{"formula": "HfZrO4 (HZO)", "sg": "Cmmm", "case": "lithium-on-zirconium substitution", "xc": "r2SCAN with HSE06 band edges", "remark": "the host's gap may be too narrow; the carriers probably lie mostly on the host's atoms", "(+2/+1) charge transition level above the VBM [eV]": 0.89, "(+2/+1) charge transition level below the CBM [eV]": 4.41}
{"formula": "hydroxylated α-Al2O3(0001), with 15.3 bridging OH per nm²", "case": "reaction O-AlMe(OiPr)* + H2O2 → O-Al(OMe)(OiPr)* + H2O (oxidant's insertion; following O-H* + AlMe2(OiPr) → O-AlMe(OiPr)* + CH4; the grafted Al is bonded to one O and one OH of the surface), 1.37 nm² cell", "xc": "ωB97M-V//r2SCAN+rVV10", "remark": "not checked against measurements", "maximum uphill energy along the full pathway through desorption, from any state to any later one [eV]": 1.24}
{"formula": "non-crystalline In-Ga oxide of metal composition In:Ga = 3:1", "case": "In atom (bonded to 6 O; 3.12 Å from the defect) at interstitial H (charge -1; as H on metal; nearest metals In at 1.8 Å, In at 1.9 Å, In at 3.0 Å, In at 3.1 Å and In at 3.1 Å)", "xc": "r2SCAN", "remark": "such values missed their lab check, which had only other elements; a learned potential made the glass; usually not the lowest form at this charge", "nuclear quadrupole interaction constant C_Q(¹¹⁵In) [MHz]": -167, "EFG tensor asymmetry": 0.77}
{"formula": "the reactant complex of the gas-phase protolysis Ta(CH3O)5 + HCOOH → Ta(CH3O)4(HCOO) + CH3OH", "case": "singlet", "xc": "ωB97X-D3(BJ)", "entropy with respect to the infinitely separated reactants (298 K, 1 bar) [J/(mol K)]": -161.3, "net Hirshfeld charge on the first reactant moiety [e]": 0.10}
{"formula": "interstitial oxygen in amorphous indium gallium zinc oxide (In:Ga:Zn = 2:3:1)", "case": "site whose relaxed q = 0 state is a peroxy group, bonds in Å: first O to Ga 1.97, In 2.33 and In 2.57, second O to In 2.28 and 2.43", "xc": "r2SCAN", "remark": "a learned potential made the glass; not checked against measurements, and a related check on crystals missed; a single hole may be bound too weakly; one site in one model", "(0/−1) charge transition level below the CBM [eV]": 0.78, "(−1/−2) charge transition level below the CBM [eV]": 1.24, "(0/−1) charge transition level above the VBM [eV]": 0.92, "(−1/−2) charge transition level above the VBM [eV]": 0.46}
{"formula": "glassy InGaZnO4", "case": "O atom (bonded to 2 In and 2 Zn; 3.30 Å from the defect) at interstitial H (charge +1; as a hydroxyl; nearest metals In at 2.5 Å, Zn at 2.5 Å, Zn at 2.5 Å, Ga at 2.8 Å and Zn at 3.1 Å)", "xc": "r2SCAN", "remark": "not checked against measurements; a learned potential made the glass; without the cell's charged background, about 0.2 eV higher per unit of positive charge; with the core hole its sign may differ", "initial-state O 1s binding energy relative to the average for oxygen in the defect-free film [eV]": 0.70, "initial-state oxygen 1s core-electron binding energy minus that of the same atom without the defect [eV]": 0.11}
{"formula": "cubic Y2O3", "sg": "Ia-3", "case": "Ge on Y's site next to N on O's site, charge +3, spin 1/2, on the Y site with 6 O at a mean 2.28 Å, about C1 symmetry", "xc": "HSE06", "total spin population on the Ge atoms [electrons]": -0.01, "total spin population on the N atoms [electrons]": 0.72, "total spin population on the O atoms [electrons]": 0.27, "total spin population on the Y atoms [electrons]": 0.01}
{"formula": "near-surface diffusion of S away from the bulk in Si/Ti-terminated TiSi(210)", "case": "axes b < c < a, 1.0 S atoms/nm², from its most stable site 2.15 to 4.3 Å deep to that up to 2.15 Å deep", "xc": "RPBE on rescaled rev-vdW-DF2 geometries", "remark": "not checked against measurements; metastable, as a structure with a displaced host atom lies over 1 eV lower; the saddle leads to a state with a displaced host atom; not the effective barrier, as the route passes a lower minimum that would trap the atom", "energy of the saddle point relative to the starting site, without zero-point energy [eV]": 0.59}
{"formula": "the intermediate in the aqueous oxidation of the Si-H bond of SiH2(OH)-H by H2O2", "case": "3 further explicit waters, etchant at 1 mol/L, multistep oxidation; at this point: adduct", "xc": "B3LYP-D4/C-PCM", "Si–H(leaving group) distance [Å]": 1.494}
{"formula": "Zr(NEtMe)4 adsorbed on hydroxylated bixbyite In2O3(111), with 3.4 bridging OH per nm²", "case": "adsorbed without dissociation, 0.56/nm²", "xc": "r2SCAN+rVV10", "remark": "at best metastable, as a reacted form is lower in r2SCAN+rVV10; a bond of the surface opens", "adsorption-induced deformation energy of the surface [eV]": 1.01, "ΔE_def of the adsorbate [eV]": 1.76, "interaction energy of the deformed adsorbate and surface [eV]": -4.63, "E_ads,nl (nonlocal dispersion part of the adsorption energy) [eV]": -1.02}
{"formula": "zircon-type ZrSiO4", "case": "pair made of a lanthanum-on-zirconium substitution and hydrogen in an interstitial position, q = +2, S = 1, approximate C1 symmetry", "xc": "r2SCAN on HSE06 geometries", "remark": "the defect's images may have set the spin's place", "total spin population on the H atoms [electrons]": 0.00, "total spin population on the La atoms [electrons]": 0.01, "total spin population on the O atoms [electrons]": 2.06, "total spin population on the Si atoms [electrons]": -0.03, "total spin population on the Zr atoms [electrons]": -0.04}
{"formula": "non-crystalline In-Zn oxide of metal composition In:Zn = 5:1", "case": "O atom (neighbours In at 2.01 Å (which has 5 O), In at 2.02 Å (6 O), In at 2.08 Å (6 O); 2.73 Å from the defect) at interstitial H (charge -1; as H on metal; nearest metals In at 1.9 Å, In at 1.9 Å, In at 3.1 Å, In at 3.3 Å and Zn at 3.4 Å)", "xc": "r2SCAN", "remark": "not checked against measurements; a learned potential made the glass; usually not the lowest form at this charge; without the cell's charged background, about 0.2 eV higher per unit of positive charge; with the core hole its sign may differ", "initial-state O 1s binding energy relative to the average for oxygen in the defect-free film [eV]": -0.83, "initial-state oxygen 1s core-electron binding energy minus that of the same atom without the defect [eV]": -0.41}